{"formula": "Ba8PtIn2", "sg": "C2/m", "xc": "r2SCAN", "net spin moment (with spin-orbit coupling) [μB per formula unit]": 1.54}
{"formula": "MnVO4", "sg": "Cmcm", "xc": "r²SCAN+U shifted to the HSE06 gap", "refractive index at long wavelengths": 2.24, "electronic permittivity": 5.01, "refractive index at 589 nm": 2.34, "birefringence at long wavelengths": 0.149, "birefringence at 589 nm": 0.195, "onset of direct absorption at 1 per μm [eV]": 2.74}
{"formula": "MgRh3In3", "sg": "R-3m", "xc": "r2SCAN", "bulk modulus [GPa]": 132}
{"formula": "Ba4BiI5", "sg": "Immm", "xc": "r²SCAN+rVV10", "energy above hull [meV/atom]": 35, "cohesive energy [eV/atom]": 3.73, "density [g/cm³]": 4.79, "formation energy with spin-orbit coupling [eV/atom]": -1.838}
{"formula": "Ba5Sr4", "sg": "I4/mmm", "xc": "r2SCAN", "nearest neighbours (Sr–Sr) [Å]": 4.22, "nearest neighbours (Ba–Ba) [Å]": 4.30}
{"formula": "Fr2LiTlBr6", "sg": "Fm-3m", "xc": "r²SCAN+rVV10", "electrons per atom (filled shells, Tl 6s)": 1.1, "band centre from the valence band top (filled shells, Tl 6s) [eV]": -5.69, "electrons per atom (filled shells, Tl 6p)": 1.4, "electrons per atom (filled shells, Br 4p)": 5.5, "band centre from the valence band top (filled shells, Br 4p) [eV]": -1.08}
{"formula": "CuCo3S8", "sg": "R-3", "xc": "r2SCAN", "remark": "metallic, and in good metals electrons carry most of the heat", "bulk over shear modulus": 2.05, "longitudinal sound speed [km/s]": 6.15, "transverse sound speed [km/s]": 3.34, "mean sound speed [km/s]": 3.73, "Debye temperature [K]": 455, "minimum lattice thermal conductivity [W/(m K)]": 1.2}
{"formula": "InSn2Bi", "sg": "R3m", "xc": "r²SCAN+rVV10", "permittivity at 633 nm (ε1)": -22, "permittivity at 633 nm (ε2)": 21}
{"formula": "La2GaAl2", "sg": "C2/m", "xc": "r2SCAN", "volume [Å³ per atom]": 26.3}
{"formula": "MnNi3", "sg": "Cmmm", "xc": "r2SCAN", "interband ε2 (3 eV)": 14, "interband ε2 (5 eV)": 7.8}
{"formula": "SrLaAgSe3", "sg": "Pnma", "xc": "r²SCAN+rVV10", "distance to the next valence band [eV]": 0.00}
{"formula": "Hf4NiGa", "sg": "I422", "xc": "r2SCAN", "absorption of a small sphere in water (400 to 700 nm) [μm²/μm³]": 18, "absorption of a small sphere in water (700 to 1350 nm) [μm²/μm³]": 4.5}
{"formula": "TlPdTe", "sg": "C2/m", "xc": "HSE06", "calculated band gap with spin-orbit coupling [eV]": 0.00}
{"formula": "Zr4RhAg", "sg": "P4/mmm", "xc": "r2SCAN", "states at the Fermi level [per eV per atom]": 0.60}
{"formula": "YMg2Ga6", "sg": "P6/mmm", "xc": "r2SCAN", "interband ε2 (3 eV)": 15, "interband ε2 (5 eV)": 4.8}
{"formula": "Er2Al3Si2", "sg": "C2/m", "xc": "r2SCAN", "electrons per atom (filled shells, Er 5d)": 2.5, "band centre from the Fermi level (filled shells, Er 5d) [eV]": -2.58, "electrons per atom (filled shells, Al 3p)": 2.0, "band centre from the Fermi level (filled shells, Al 3p) [eV]": -3.80, "electrons per atom (filled shells, Si 3p)": 2.9, "band centre from the Fermi level (filled shells, Si 3p) [eV]": -3.68}
{"formula": "Rh2PdSn4", "sg": "R-3m", "xc": "r2SCAN", "unscreened plasma energy of free electrons [eV]": 5.76, "least unscreened plasma energy over polarisations [eV]": 3.92, "lowest plasmon [eV]": 14.80, "plasmonic quality −ε1/ε2 at 633 nm": 0.04, "sunlight absorbed by an opaque piece [%]": 39, "daylight through a 10 nm film [%]": 30}
{"formula": "SrAl2Te4", "sg": "P4/nbm", "xc": "r²SCAN+rVV10", "elastic constant (C11) [GPa]": 42.1, "elastic constant (C12) [GPa]": 20.5, "elastic constant (C13) [GPa]": 16.2, "elastic constant (C33) [GPa]": 76.6, "elastic constant (C44) [GPa]": 19.5, "elastic constant (C66) [GPa]": 18.4}
{"formula": "CsRb2PdCl5", "sg": "P4/mbm", "xc": "r²SCAN+rVV10", "energy above hull [meV/atom]": 0.0, "cohesive energy [eV/atom]": 3.32, "density [g/cm³]": 3.53}
{"formula": "Na3V5O14", "sg": "P31m", "xc": "HSE06", "calculated band gap [eV]": 3.64}
{"formula": "FeRh5Pt6", "sg": "Immm", "xc": "r2SCAN", "magnetic moment [μB per atom]": 0.00}
{"formula": "BiFe2SnO6", "sg": "P1", "xc": "r²SCAN+U", "bulk modulus [GPa]": 150}
{"formula": "Ba4OCl6", "sg": "P63mc", "xc": "HSE06", "calculated least direct gap [eV]": 6.07, "calculated band gap with spin-orbit coupling [eV]": 5.95}
{"formula": "Ti2MoAu2", "sg": "Cmmm", "xc": "r2SCAN", "unscreened plasma energy of free electrons [eV]": 3.82, "least unscreened plasma energy over polarisations [eV]": 3.35, "lowest plasmon [eV]": 11.34, "sunlight absorbed by an opaque piece [%]": 40, "daylight through a 10 nm film [%]": 14, "width of hyperbolic range [eV]": 0.00}
{"formula": "CeCu2Si2", "sg": "I4/mmm", "xc": "r2SCAN", "bulk modulus [GPa]": 113, "expt.": "bulk modulus 125 GPa"}
{"formula": "AgGa4Al3", "sg": "C2/m", "xc": "r2SCAN", "formation energy [eV per atom]": 0.10}
{"formula": "Ni3Pd5", "sg": "Cmmm", "xc": "r2SCAN", "log moment slope with log volume": 0.33, "hydrostatic bulk modulus [GPa]": 188}
{"formula": "SrSnS2", "sg": "Pmc21", "xc": "r²SCAN+rVV10", "energy above hull [meV/atom]": 18, "cohesive energy [eV/atom]": 4.38, "density [g/cm³]": 4.47, "formation energy with spin-orbit coupling [eV/atom]": -1.490}
{"formula": "Ba5Zn", "sg": "C2/m", "xc": "r2SCAN", "electrons per atom (filled shells, Ba 5p)": 6.0, "band centre from the Fermi level (filled shells, Ba 5p) [eV]": -14.59, "electrons per atom (filled shells, Zn 3d)": 10, "band centre from the Fermi level (filled shells, Zn 3d) [eV]": -7.07}
{"formula": "RbHg2AlSe4", "sg": "I222", "xc": "r²SCAN+rVV10", "electron density of states mass [m_e]": 0.26, "effective density of conduction states at 300 K [per cm³]": 3.3e+18, "distance to the next conduction band [eV]": 2.67, "hole mass [m_e]": 1.4, "hole density of states mass [m_e]": 1.3, "effective density of valence states at 300 K [per cm³]": 3.7e+19}
{"formula": "Rb2CaVCl6", "sg": "Fm-3m", "xc": "HSE06", "sizes of the largest moments within atomic spheres (V) [μB]": 2.49}
{"formula": "Sc5Co2Cu", "sg": "I4/mcm", "xc": "r2SCAN", "electrons outside the atoms per formula unit": 0.05}